Sr3Sm2UN6 (C2/m) by r²SCAN shifted to the HSE06 gap (remark: 4f levels left out) => calculated absorption onset relative to the band gap 0.06 eV, optical absorption edge at 10 μm⁻¹ (direct transitions only) 2.37 eV, absorption coefficient at 589 nm from direct transitions 0.00 per μm, ideal PCE at 0.5 μm absorber thickness (direct transitions only) 17.4 %
BaNi2In (Cmcm) by r²SCAN => dNN(Ni–Ni) 2.28 Å, closest Ni–In contact distance 2.70 Å, closest Ba–Ni contact distance 3.10 Å
Ag(XeF2)2(PF6) (I4/mcm) by r²SCAN+rVV10 => shear modulus 13.4 GPa, E-modulus 36.0 GPa, Poisson's ratio σ 0.34, theoretical density 4.60 g/cm3, hydrostatic bulk modulus 35.9 GPa, universal anisotropy index A^U 2.2
TaSb3S8 (R-3m) by r²SCAN+rVV10 => unscreened plasma frequency 2.90 eV, Fermi-surface rms average of vF 4.67 ×10⁵ m/s, product of electrical resistivity ρ and carrier mean free path λ 28.9 ×10⁻¹⁶ Ω m², ħω_p,min 0.75 eV, maximum plasma energy ħω_p 3.51 eV, resistivity–mean free path product along the best axis 19.8 ×10⁻¹⁶ Ω m²